First-principles data

1. N on O's site in a stack of monoclinic HfO2(010) between TiN(001) electrodes with 3.7 more O per nm², 10.0 Å from the electrode's outer plane at interface 1, in the monoclinic HfO2, at a site bonded to 3 Hf, 9.4×10¹³ per cm²: HSE06 (remark: one site in one model) defect charge q for the Fermi level at that of the electrode -1 e, number of electrons donated to the metal gate by the defect, Bader partitioning -0.44, d_min of the N atom (bond to Hf) 1.98 angstrom, Bader partial charge of N -1.70 e